{"compound": "rhombohedral zinc indium gallium oxide (ZnInGaO₄)", "space_group": "R3m", "system": "fluorine at an interstitial site, orientationally averaged, ordered configuration, -1 charge state, without scattering by free carriers", "method": "PBEsol (partly with r2SCAN force constants) + T-matrix and Boltzmann transport", "remark": "the same calculation in r2SCAN missed its lab check on dopants that give free carriers; the defect's scattering is probably a little low; the real, disordered material conducts heat much less well", "threshold defect concentration (lowering the lattice thermal conductivity at 300 K by 10%) [cm⁻³]": 6.1e+19}
{"compound": "cubic diamond (C)", "system": "substitutional palladium impurity, net charge: -1, unpaired electrons: 3, free-carrier scattering omitted", "method": "HSE06 (partly with r2SCAN force constants) + T-matrix and Boltzmann transport", "remark": "the same calculation in r2SCAN missed its lab check on dopants that give free carriers; leaves out scattering by the defect's spin or reorientation; from a small supercell, whose images affect the defect strongly", "threshold defect concentration (lowering the lattice thermal conductivity at 300 K by 10%) [cm⁻³]": 1.3e+18, "threshold defect concentration (lowering the lattice thermal conductivity at 300 K by 50%) [cm⁻³]": 1.9e+19}
{"compound": "beta-Ga₂O₃", "system": "vacant O lattice site, 3-fold O site (2 tetrahedral Ga neighbors), q = 0, orientational average", "method": "PBEsol (partly with r2SCAN force constants) + T-matrix and Boltzmann transport", "remark": "the same calculation in r2SCAN missed its lab check; a lower structure may have been missed; this charge state may not be the stable one", "threshold defect concentration (lowering the lattice thermal conductivity at 300 K by 10%) [cm⁻³]": 9.1e+19}
{"compound": "zinc-blende GaP", "space_group": "F-43m", "system": "Cl on P's site, charge +2, no free-carrier scattering", "method": "HSE06 (partly with r2SCAN force constants) + T-matrix and Boltzmann transport", "remark": "the same calculation in r2SCAN missed its lab check on dopants that give free carriers; the defect's scattering is probably a little low", "threshold defect concentration (lowering the lattice thermal conductivity at 300 K by 10%) [cm⁻³]": 1.1e+18, "threshold defect concentration (lowering the lattice thermal conductivity at 300 K by 50%) [cm⁻³]": 2.7e+19}
{"compound": "Si", "system": "substitutional manganese impurity, neutral defect with 3 unpaired electrons", "method": "PBEsol (partly with r2SCAN force constants) + T-matrix and Boltzmann transport", "remark": "the same calculation in r2SCAN missed its lab check; leaves out scattering by the defect's spin or reorientation; rough, as its electronic state depends on the k-points; rough, as an atom is too loosely held to be harmonic", "threshold defect concentration (lowering the lattice thermal conductivity at 300 K by 10%) [cm⁻³]": 2.7e+17, "threshold defect concentration (lowering the lattice thermal conductivity at 300 K by 50%) [cm⁻³]": 1.3e+19}
{"compound": "magnesium oxide (MgO)", "system": "substitutional cobalt on the magnesium site, q = +1, no scattering by free electrons or holes", "method": "r2SCAN + T-matrix and Boltzmann transport", "remark": "this method missed its lab check on dopants that give free carriers; the defect's scattering is probably a little low", "threshold defect concentration (lowering the lattice thermal conductivity at 300 K by 10%) [cm⁻³]": 7.6e+19}
{"compound": "wurtzite BeO", "space_group": "P6₃mc", "system": "substitutional phosphorus on the oxygen site, neutral defect, S = 1/2, directionally averaged", "method": "PBEsol (partly with r2SCAN force constants) + T-matrix and Boltzmann transport", "remark": "the same calculation in r2SCAN missed its lab check; leaves out scattering by the defect's spin or reorientation; the change in the bonds probably reaches beyond the atoms calculated; from a small supercell, whose images affect the defect strongly; rough, as an atom is too loosely held to be harmonic", "threshold defect concentration (lowering the lattice thermal conductivity at 300 K by 10%) [cm⁻³]": 4e+18, "threshold defect concentration (lowering the lattice thermal conductivity at 300 K by 50%) [cm⁻³]": 4.6e+19}
{"compound": "indium arsenide (InAs)", "system": "substitutional tellurium on the arsenic site, q = +1, no scattering by free electrons or holes", "method": "HSE06 (partly with r2SCAN force constants) + T-matrix and Boltzmann transport", "remark": "the same calculation in r2SCAN missed its lab check on dopants that give free carriers; the defect's scattering is probably a little low", "threshold defect concentration (lowering the lattice thermal conductivity at 300 K by 10%) [cm⁻³]": 2.1e+19, "threshold defect concentration (lowering the lattice thermal conductivity at 300 K by 50%) [cm⁻³]": 4.3e+20}
{"compound": "indium phosphide (InP)", "system": "hydrogen at an interstitial site, q = +1, no scattering by free electrons or holes", "method": "r2SCAN + T-matrix and Boltzmann transport", "remark": "this method missed its lab check on dopants that give free carriers; the defect's scattering is probably a little low; rough, as an atom is too loosely held to be harmonic", "threshold defect concentration (lowering the lattice thermal conductivity at 300 K by 10%) [cm⁻³]": 1.1e+18, "threshold defect concentration (lowering the lattice thermal conductivity at 300 K by 50%) [cm⁻³]": 2.8e+19}
{"compound": "wurtzite ZnO", "space_group": "P63mc", "system": "P on O's site, charge -1, no free-carrier scattering, averaged over directions", "method": "r2SCAN + T-matrix and Boltzmann transport", "remark": "this method missed its lab check on dopants that give free carriers; the defect's scattering is probably a little low; the change in the bonds probably reaches beyond the atoms calculated", "threshold defect concentration (lowering the lattice thermal conductivity at 300 K by 10%) [cm⁻³]": 2e+19, "threshold defect concentration (lowering the lattice thermal conductivity at 300 K by 50%) [cm⁻³]": 3.3e+20}
{"compound": "diamond-cubic Ge", "space_group": "Fd-3m", "system": "interstitial As, charge -1, no free-carrier scattering", "method": "HSE06 (partly with r2SCAN force constants) + T-matrix and Boltzmann transport", "remark": "the same calculation in r2SCAN missed its lab check on dopants that give free carriers; from a small supercell, whose images affect the defect strongly", "threshold defect concentration (lowering the lattice thermal conductivity at 300 K by 10%) [cm⁻³]": 4.8e+18, "threshold defect concentration (lowering the lattice thermal conductivity at 300 K by 50%) [cm⁻³]": 8.9e+19}
{"compound": "4H-SiC", "space_group": "P63mc", "system": "S on C's site, 4H polytype, hexagonal (h) C site, charge +2, no free-carrier scattering, averaged over directions", "method": "PBEsol (partly with r2SCAN force constants) + T-matrix and Boltzmann transport", "remark": "the same calculation in r2SCAN missed its lab check on dopants that give free carriers; the defect's scattering is probably a little low", "threshold defect concentration (lowering the lattice thermal conductivity at 300 K by 10%) [cm⁻³]": 1.2e+19, "threshold defect concentration (lowering the lattice thermal conductivity at 300 K by 50%) [cm⁻³]": 2.5e+20}
{"compound": "zinc-blende AlAs", "space_group": "F-43m", "system": "O on As's site, charge -1, O relaxed off the site, no free-carrier scattering", "method": "HSE06 (partly with r2SCAN force constants) + T-matrix and Boltzmann transport", "remark": "the same calculation in r2SCAN missed its lab check on dopants that give free carriers; the defect's scattering is probably a little low", "threshold defect concentration (lowering the lattice thermal conductivity at 300 K by 10%) [cm⁻³]": 2.6e+18, "threshold defect concentration (lowering the lattice thermal conductivity at 300 K by 50%) [cm⁻³]": 3.2e+19}
{"compound": "α-Al₂O₃", "space_group": "R3̄c", "system": "substitutional silicon on the aluminum site, direction-averaged, defect charge +1, carrier-phonon scattering not included", "method": "PBEsol (partly with r2SCAN force constants) + T-matrix and Boltzmann transport", "remark": "the same calculation in r2SCAN missed its lab check on dopants that give free carriers; the defect's scattering is probably a little low", "threshold defect concentration (lowering the lattice thermal conductivity at 300 K by 10%) [cm⁻³]": 3.6e+20}
{"compound": "zincblende BP", "space_group": "F4̄3m", "system": "nitrogen at an interstitial site, q = +1, no scattering by free electrons or holes", "method": "HSE06 (partly with r2SCAN force constants) + T-matrix and Boltzmann transport", "remark": "the same calculation in r2SCAN missed its lab check on dopants that give free carriers; from a small supercell, whose images affect the defect strongly", "threshold defect concentration (lowering the lattice thermal conductivity at 300 K by 10%) [cm⁻³]": 2.5e+18, "threshold defect concentration (lowering the lattice thermal conductivity at 300 K by 50%) [cm⁻³]": 4.4e+19}
{"compound": "zinc-blende GeSi", "space_group": "F-43m", "system": "Y on Si's site, ordered model, charge +1, Y relaxed off the site, no free-carrier scattering", "method": "r2SCAN + T-matrix and Boltzmann transport", "remark": "this method missed its lab check on dopants that give free carriers; rough, as its electronic state depends on the k-points; the real, disordered material conducts heat much less well; sensitive to a small gap between the defect's levels", "threshold defect concentration (lowering the lattice thermal conductivity at 300 K by 10%) [cm⁻³]": 1.1e+18, "threshold defect concentration (lowering the lattice thermal conductivity at 300 K by 50%) [cm⁻³]": 1.7e+19}
{"compound": "wurtzite GaN", "space_group": "P63mc", "system": "Cd on Ga's site, charge -1, no free-carrier scattering, averaged over directions", "method": "HSE06 (partly with r2SCAN force constants) + T-matrix and Boltzmann transport", "remark": "the same calculation in r2SCAN missed its lab check on dopants that give free carriers; the defect's scattering is probably a little low", "threshold defect concentration (lowering the lattice thermal conductivity at 300 K by 10%) [cm⁻³]": 6.6e+18, "threshold defect concentration (lowering the lattice thermal conductivity at 300 K by 50%) [cm⁻³]": 1.2e+20}
{"compound": "c-BN", "system": "substitutional aluminum on the boron site, neutral charge state", "method": "HSE06 (partly with r2SCAN force constants) + T-matrix and Boltzmann transport", "remark": "the same calculation in r2SCAN missed its lab check", "threshold defect concentration (lowering the lattice thermal conductivity at 300 K by 10%) [cm⁻³]": 5.7e+18, "threshold defect concentration (lowering the lattice thermal conductivity at 300 K by 50%) [cm⁻³]": 1.2e+20}
{"compound": "zincblende AlP", "system": "substitutional gallium on the aluminum site, neutral charge state", "method": "PBEsol (partly with r2SCAN force constants) + T-matrix and Boltzmann transport", "remark": "the same calculation in r2SCAN missed its lab check", "threshold defect concentration (lowering the lattice thermal conductivity at 300 K by 10%) [cm⁻³]": 1.3e+19, "threshold defect concentration (lowering the lattice thermal conductivity at 300 K by 50%) [cm⁻³]": 2.3e+20}
{"compound": "monoclinic HfO2", "space_group": "P21/c", "system": "S on O's site, threefold O site, neutral, S relaxed off the site, averaged over directions", "method": "r2SCAN + T-matrix and Boltzmann transport", "remark": "this method missed its lab check; the host's anharmonic force constants fit less well than usual", "threshold defect concentration (lowering the lattice thermal conductivity at 300 K by 10%) [cm⁻³]": 5.8e+19, "threshold defect concentration (lowering the lattice thermal conductivity at 300 K by 50%) [cm⁻³]": 9.4e+20}
{"compound": "cubic In₂O₃", "system": "substitutional carbon on the oxygen site, relaxed off-site C, interstitial–vacancy-like configuration, defect charge +4, excluding scattering by free electrons and holes", "method": "PBEsol (partly with r2SCAN force constants) + T-matrix and Boltzmann transport", "remark": "the same calculation in r2SCAN missed its lab check on dopants that give free carriers; the defect's scattering is probably a little low; the change in the bonds probably reaches beyond the atoms calculated; rough, as an atom is too loosely held to be harmonic", "threshold defect concentration (lowering the lattice thermal conductivity at 300 K by 10%) [cm⁻³]": 1.4e+19, "threshold defect concentration (lowering the lattice thermal conductivity at 300 K by 50%) [cm⁻³]": 2.5e+20}
{"compound": "wurtzite AlN", "space_group": "P63mc", "system": "P on Al's site, neutral, averaged over directions", "method": "PBEsol (partly with r2SCAN force constants) + T-matrix and Boltzmann transport", "remark": "the same calculation in r2SCAN missed its lab check", "threshold defect concentration (lowering the lattice thermal conductivity at 300 K by 10%) [cm⁻³]": 3.2e+18, "threshold defect concentration (lowering the lattice thermal conductivity at 300 K by 50%) [cm⁻³]": 5.5e+19}
{"compound": "gallium arsenide (GaAs)", "system": "substitutional sodium on the gallium site, q = -2, no scattering by free electrons or holes", "method": "HSE06 (partly with r2SCAN force constants) + T-matrix and Boltzmann transport", "remark": "the same calculation in r2SCAN missed its lab check on dopants that give free carriers; the defect's scattering is probably a little low", "threshold defect concentration (lowering the lattice thermal conductivity at 300 K by 10%) [cm⁻³]": 3.2e+18, "threshold defect concentration (lowering the lattice thermal conductivity at 300 K by 50%) [cm⁻³]": 7.3e+19}
{"compound": "cubic AsB", "system": "chromium at an interstitial site, neutral charge state", "method": "PBEsol (partly with r2SCAN force constants) + T-matrix and Boltzmann transport", "remark": "the same calculation in r2SCAN missed its lab check; from a small supercell, whose images affect the defect strongly", "threshold defect concentration (lowering the lattice thermal conductivity at 300 K by 10%) [cm⁻³]": 3.1e+17, "threshold defect concentration (lowering the lattice thermal conductivity at 300 K by 50%) [cm⁻³]": 3.4e+18}